- rhombohedral InCrO3 (10-11) (R-3, #148), 8.6 Å slab: HSE06 mean nearest-neighbor separation 1.900 Å, height difference between the highest and lowest nuclei in the film 8.220 Å, min. internuclear distance 1.689 Å